Computed values

[HSE06 with spin–orbit coupling] In0.8125Ga0.1875P/InAs0.25P0.75 on InP(001): conduction-band offset (InAs₀.₂₅P₀.₇₅ minus In₀.₈₁₂₅Ga₀.₁₈₇₅P) = -0.175 eV, valence-band offset (In₀.₈₁₂₅Ga₀.₁₈₇₅P minus InAs₀.₂₅P₀.₇₅) = -0.100 eV, computed band gap Eg of In₀.₈₁₂₅Ga₀.₁₈₇₅P = 1.368 eV, computed band gap Eg of InAs₀.₂₅P₀.₇₅ = 1.094 eV
[r2SCAN+rVV10] Ni(111)/MoO₂(100) (remark: this method failed its lab check): interfacial work of separation = 1.94 J/m^2, work of adhesion (capped at twice the metal surface energy) = 1.94 J/m^2, wetting angle = 103 °
[r2SCAN] substitutional P on the Ge site at the GeO₂/Ge(111) interface, 1.79×10¹⁴ per cm² (remark: energies inside the insulator are largely the cost of charging the slab; an idealized interface; this method failed its lab check): site energy w.r.t. the main interface site (substitutional, bulk-like Ge) = 1.25 eV, energy at the substitutional site in the sixth Ge atomic layer relative to the main interface site = 1.25 eV, dopant energy on the Ge lattice site in the third Ge atomic layer from the interface, relative to the primary interface site = 1.12 eV, energy with respect to the main interfacial site when replacing Ge in the first atomic layer of germanium = 1.26 eV, relative energy of the impurity substituting for Ge at the interface, referenced to the main interface site = 0.00 eV, relative energy (Ge site in bulk-like GeO₂ vs. main interface site) = 0.33 eV
[r2SCAN] Ni₂Ga₃/InP(110) metal-semiconductor junction: interfacial energy per unit area (γ_int) = 1.00 J/m^2
[r2SCAN+rVV10 with HSE06 band edges] Fm-3m Ca(110) on P63mc GaN(11-20) (remark: this method failed a lab check: a barrier's change between two metals on one substrate): n-SBH = 0.99 eV, p-SBH = 2.21 eV
[r2SCAN+rVV10] I4/mmm Ba₂ZrO₄(001)/F4̄3m TaRuSb(110): interfacial work of separation = 1.54 J/m^2, minimum distance across the interface d_min = 1.87 Å, interface dipole (ID) = -4.27 eV
[r2SCAN+rVV10] Ia3̄ Dy₂O₃(110)/Fm3̄m ZrO₂(110): interfacial work of separation = 3.28 J/m^2, minimum distance across the interface d_min = 2.09 Å, interface dipole (ID) = -0.95 eV
[r2SCAN with HSE06 band edges] NiGe/GaAs(110) metal-semiconductor junction (remark: this method failed a lab check: a barrier's change between two contacts on one III–V crystal; this method failed a lab check: a barrier's change between two nitrides or other such compounds on Si or Ge): n-SBH = 0.67 eV, p-SBH = 0.56 eV
[r2SCAN with HSE06 band edges] Tm/CdTe(001) metal-semiconductor junction (remark: this method failed a lab check: a barrier's change between two contacts on one III–V crystal; this method failed a lab check: a barrier's change between two nitrides or other such compounds on Si or Ge; 4f levels left out): n-SBH = -0.09 eV, p-SBH = 1.34 eV
[r2SCAN+rVV10] P6/mmm ThNi₂(101̄1)/I4/mmm TiGa₃(112): interfacial work of separation = 2.75 J/m^2, minimum distance across the interface d_min = 2.36 Å, contact potential difference Φ(ThNi₂) − Φ(TiGa₃) = -0.82 eV
[r2SCAN] interstitial hydrogen at the C54 TiSi₂(010)/Si(001) interface, 0.67×10¹⁴ per cm² (remark: an idealized interface; this method failed its lab check): change in the conduction-band Schottky barrier with dopant segregation (doped − undoped) = -0.01 eV
[r2SCAN+rVV10] Fm3̄m CoSi₂(111)/I4/mmm MoSi₂(001): interfacial work of separation = 3.14 J/m^2, minimum distance across the interface d_min = 2.30 Å, contact potential difference Φ(CoSi₂) − Φ(MoSi₂) = 0.62 eV
[r2SCAN] PtCoO₂/β-Ga₂O₃(001) metal-semiconductor junction: interfacial energy per unit area (γ_int) = 0.67 J/m^2
[r2SCAN] Nb₃Au/AlN(0001̄) metal-semiconductor junction: interfacial energy per unit area (γ_int) = 2.10 J/m^2
[r2SCAN+rVV10 with HSE06 band edges] Pm3̄m ScPt(111)/P3̄m1 CaMg₂Sb₂(0001) contact (remark: this method failed a lab check: a barrier's change between two metals on one substrate): n-SBH = 1.14 eV, p-SBH = 0.04 eV
[r2SCAN+rVV10] C2/m SrBi₂O₄(100)/I4̄2d SiO₂(100): minimum distance across the interface d_min = 1.59 Å